* sinoite (Si2N2O), aluminum-phosphorus pair (AlSi–PSi), charge 0, C1 symmetry: HSE06 at r2SCAN's lattice bond length P-O (at the defect) 1.514 Å